Compound  Space group  System  Theory  Result
RbBeAs  P63/mmc  -  r²SCAN  V/N 24.5 A^3/atom
D019 WCo3  P6_3/mmc  under biaxial strain of +1.2% in the (0001) plane  MS-PBEl  electronic DOS in a window of about ±0.2 eV centered on the Fermi energy 0.651 states/eV per atom; spin polarisation near the Fermi level 5.07 %; maximum atom-resolved spin moment 0.484 μB
orthorhombic CdMg3S3Se  Amm2  -  PET-MAD-S 1.6 (machine-learned potential)  lowest Γ-point phonon frequency excluding acoustic modes (imaginary reported as negative) 52.71 cm-1
monoclinic LaAu2InO4  C2/m  -  SevenNet-l3i5 (machine-learned potential)  bulk modulus 99 GPa